First-principles data

DFT (PBE) predicts that AlIn2GaO6 (space group R3) has a mixing energy relative to In3GaO6 and Al3GaO6 in the R3 structure of 50.61 meV/atom.
DFT (PBE) predicts that rhombohedral Al2InGaO6 (space group R3) has a mixing energy relative to In3GaO6 and Al3GaO6 in the R3 structure of 34.78 meV/atom.